DFT results

Task: estimate the PBEsol result for GaAlO3 (Pm-3m).
Answer: density of states N(E) averaged over approximately EF ± 0.2 eV 0.421 states/eV per atom

Task: estimate the PET-MAD-S 1.6 (machine-learned potential) result for TlCaBr3 (Pm-3m).
Answer: volume 35.7 Å3/atom

Task: estimate the PET-OMAD-S (machine-learned potential) result for TiNbSi4 (Amm2).
Answer: formation energy from the elements -0.61 eV atom⁻¹

Q: What does PBEsol give for Mg3SeTe2 (P3m1)?
A: The volume is 30.8 Å3/atom.